Computed values

## Cr$_{8}$Rh in I4/mmm, neutral interstitial N atom, 27-atom cell, Rh-rich growth conditions
HSE06 results
remark: doubtful: it includes the strain energy of another functional's geometry
formation energy E$_{f}$: 0.13 eV

## ordered Rb$_{0.8}$K$_{0.2}$H in R$\bar{3}$m, (11$\bar{2}$0) facet, d$_{slab}$ = 8.3 Å
SCAN results
remark: doubtful: it includes the strain energy of another functional's geometry
surface energy: 0.29 J m-2